Calculated properties

DD-PBE0 on r2SCAN geometries gives an extra Cu atom in borosilicate glass with four B to 15 Si (mean over the most stable site of each cell) (remark: not checked against measurements; the glass is a bond-switching model) a (2+/+) CTL above the VBM of 3.05 eV, a (+/0) CTL above the VBM of 7.65 eV and a (0/−) CTL above the VBM of 8.05 eV.

r2SCAN with HSE06 band edges predicts that B on Al's site in ScAl7N8 [Cm] (an ordered alloy, on the 4b site with 4 N neighbours at a mean 1.89 Å) (remark: a charge may not be stable; the host's gap may be too narrow) has a (0/−) CTL above the VBM of 5.28 eV and a (0/−) CTL below the CBM of 0.06 eV.

r2SCAN with HSE06 band edges predicts that Mo incorporated on the Be sublattice (Mo_Be) in bromellite (beryllium oxide) (remark: less sure for a partly filled d or f shell; a charge may not be stable; the host's gap may be too narrow) has a (−/2−) CTL above the VBM of 8.38 eV and a (−/2−) CTL below the CBM of 1.19 eV.

HSE predicts that C incorporated on the S sublattice (C_S) in hawleyite (cadmium sulfide) has a (0/−) CTL above the VBM of 1.18 eV and a (0/−) CTL below the CBM of 0.93 eV.

HISS gives P incorporated on the Si sublattice (P_Si) in HfSiO4 (hafnium silicate) [#141] (net magnetization 1 μB (q = -2), 0 μB (q = -3)) (remark: one charge is never the lowest (negative U); it has rearranged away from the named sites; this method missed its lab check) a (2−/3−) CTL above the VBM of 6.60 eV and a (2−/3−) CTL below the CBM of 1.61 eV.

rev-vdW-DF2 predicts that palladium on the nitrogen site in freestanding monolayer h-BN (remark: such values missed their lab check) has a (+/0) CTL above the VBM of 1.54 eV, a (+1/0) charge transition level relative to the vacuum level of -4.43 eV, a (0/−) CTL above the VBM of 3.94 eV and a (0/-1) charge transition level relative to the vacuum level of -2.03 eV.

r2SCAN+rVV10 with HSE06 band edges + a hydrogenic model with r2SCAN's band mass gives As incorporated on the Se sublattice (As_Se) in 2H-molybdenum diselenide [#194] (remark: this method missed its lab check) a (0/−) CTL above the VBM of 0.08 eV and a (0/−) CTL below the CBM of 1.31 eV.

HSE gives S_Hf in free-standing monolayer 1T-HfS2 (remark: one charge is never the lowest in HSE06 (negative U); such values missed their lab check) a (0/−) CTL above the VBM of 1.95 eV, a (0/−) CTL below the CBM of 0.23 eV, a (0/-1) charge transition level relative to the vacuum level of -5.10 eV, a (−/2−) CTL above the VBM of 1.90 eV, a (−/2−) CTL below the CBM of 0.28 eV and a (-1/-2) charge transition level relative to the vacuum level of -5.16 eV.

r²SCAN predicts that N on O's site in amorphous InGaZnO4 of low density (5.53 g/cm³) (at an O site originally bonded to In at 2.13 Å, In at 2.16 Å, In at 2.22 Å, In at 2.34 Å) (remark: a learned potential made the glass; not checked against measurements, and a related check on crystals missed; one site in one model) has a (+/−) CTL above the VBM of 0.53 eV.

HSE predicts that Ti incorporated on the Li sublattice (Ti_Li) in rhombohedral lithium niobate [#161] (remark: may be too deep; less sure for a partly filled d or f shell; a charge may not be stable; the host's gap is unsure; a less sure level; this method missed its lab check) has a (+/0) CTL above the VBM of 4.67 eV and a (+/0) CTL below the CBM of 0.56 eV.

HSE06 on r2SCAN geometries predicts that a single Ru atom inserted into an amorphous SiCN:H network with 21 at.% H (mean over the most stable site of each cell) (remark: not checked against measurements; the glass is a bond-switching model; the guest binds to a flaw of the glass in some cells) has a (+/0) CTL above the VBM of 0.57 eV and a (0/−) CTL above the VBM of 2.41 eV.

r2SCAN+rVV10 with spin–orbit coupling gives an adatom of N on free-standing monolayer 2H-MoTe2 (remark: the same atoms are lower as another defect; such values missed their lab check) a (2+/+) CTL above the VBM of -0.49 eV, a (2+/+) CTL below the CBM of 1.53 eV, a (+2/+1) charge transition level relative to the vacuum level of -5.43 eV, a (+/0) CTL above the VBM of 0.19 eV, a (+/0) CTL below the CBM of 0.85 eV and a (+1/0) charge transition level relative to the vacuum level of -4.76 eV.

rev-vdW-DF2 predicts that C_Cl in free-standing monolayer β-ZrNCl (remark: such values missed their lab check) has a (2+/+) CTL above the VBM of -0.01 eV, a (2+/+) CTL below the CBM of 1.92 eV, a (+2/+1) charge transition level relative to the vacuum level of -6.88 eV, a (+/0) CTL above the VBM of 1.35 eV, a (+/0) CTL below the CBM of 0.56 eV and a (+1/0) charge transition level relative to the vacuum level of -5.53 eV.

r2SCAN with HSE06 band edges predicts that Ce incorporated on the Si sublattice (Ce_Si) in β-silicon nitride (remark: less sure for a partly filled d or f shell; the carriers may be the host's own; a charge may not be stable; the host's gap may be too narrow; not checked against measurements) has a (+/0) CTL above the VBM of 0.68 eV and a (+/0) CTL below the CBM of 5.09 eV.

HISS predicts that S incorporated on the Si sublattice (S_Si) in zinc-blende Si0.5Ge0.5 (ordered-alloy cell, N↑ − N↓ equivalent to 1 μB with defect charge +1 and 0 μB with defect charge 0) (remark: this method missed its lab check) has a (+/0) CTL above the VBM of 1.04 eV and a (+/0) CTL below the CBM of 0.31 eV.

HSE gives Te incorporated on the C sublattice (Te_C) in 3C-silicon carbide (remark: a less sure level; may be too deep) a (2+/+) CTL above the VBM of 1.87 eV, a (2+/+) CTL below the CBM of 0.36 eV, a (+/0) CTL above the VBM of 2.17 eV and a (+/0) CTL below the CBM of 0.06 eV.

r2SCAN+rVV10 gives free-standing Janus WSSe ML (2H) containing C at one S site (remark: such values missed their lab check) a (+/0) CTL above the VBM of -0.29 eV, a (+/0) CTL below the CBM of 2.14 eV, a (+1/0) charge transition level relative to the vacuum level of -5.96 eV, a (0/−) CTL above the VBM of 1.23 eV, a (0/−) CTL below the CBM of 0.62 eV and a (0/-1) charge transition level relative to the vacuum level of -4.43 eV.

HSE predicts that a Ni interstitial (Ni_i) in ferroelectric lithium tantalate [#161] (remark: a lower state may be missing; less sure for a partly filled d or f shell; a charge may not be stable; the host's gap is unsure; this method missed its lab check) has a (4+/3+) CTL above the VBM of 1.38 eV, a (4+/3+) CTL below the CBM of 4.11 eV, a (3+/2+) CTL above the VBM of 1.46 eV, a (3+/2+) CTL below the CBM of 4.03 eV, a (2+/+) CTL above the VBM of 4.49 eV and a (2+/+) CTL below the CBM of 1.00 eV.

DD-RSH-CAM + a hydrogenic model with r2SCAN's band mass gives bromine substituting for arsenic in indium(III) arsenide (remark: spin-orbit coupling matters here, and is left out; this method missed its lab check) a (2+/+) CTL above the VBM of 0.52 eV, a (2+/+) CTL below the CBM of 0.01 eV, a (+/0) CTL above the VBM of 0.53 eV and a (+/0) CTL below the CBM of 0.00 eV.

r2SCAN with HSE06 band edges gives F incorporated on the O sublattice (F_O) in α-tellurium dioxide [#92] (remark: the host's gap may be too narrow; the carriers probably lie mostly on the host's atoms; this method missed its lab check) a (+/−) CTL above the VBM of 2.88 eV and a (+/−) CTL below the CBM of 1.29 eV.

r²SCAN predicts that a complex of Li incorporated on the Al sublattice and a missing N atom (Li_Al–v_N) in AlN (aluminum nitride) (lowest-energy configuration for each charge state) (remark: not checked against measurements) has a (+/0) CTL above the VBM of 1.24 eV, a ∂(ε(+1/0) − E_VBM)/∂P of -26 meV/GPa and a pressure dependence of the (+1/0) level depth below EC, d(EC − ET)/dP of 68 meV/GPa.

HSE06 (relaxed in HSE06) gives O interstitial in amorphous In-Zn-O (In:Zn = 2:1) (at a site where it rests at charge 0 as a peroxide ion, with O bonded to Zn at 2.02 Å, In at 2.31 Å, and O bonded to In at 2.12 Å, Zn at 2.15 Å, Zn at 2.16 Å) (remark: a learned potential made the glass; not checked against measurements, and a related check on crystals missed; one site in one model) a (0/2−) CTL above the VBM of 1.38 eV.

rev-vdW-DF2 predicts that Cr on Mo's site beside a vacancy of S in free-standing monolayer 2H-MoS2 (remark: such values missed their lab check) has a (−/2−) CTL above the VBM of 2.56 eV, a (−/2−) CTL below the CBM of -0.83 eV and a (-1/-2) charge transition level relative to the vacuum level of -3.60 eV.

HSE gives an adatom of Ni on free-standing monolayer 1T-HfSe2 (remark: the same atoms are lower as another defect; such values missed their lab check) a (+/0) CTL above the VBM of 0.70 eV, a (+/0) CTL below the CBM of 0.66 eV and a (+1/0) charge transition level relative to the vacuum level of -5.44 eV.